First-principles data

formula  case  theory  remark  shortest nonbonded distance from O of the adsorbed species to Hf of the substrate surface [Å]
Co(CO)3(NO) adsorbed on fluorinated monoclinic HfO2(-111), with 18.3 F per nm²  coverage 0.76 per nm², intact  r2SCAN+rVV10  the surface is metastable, as it has a lower form  3.54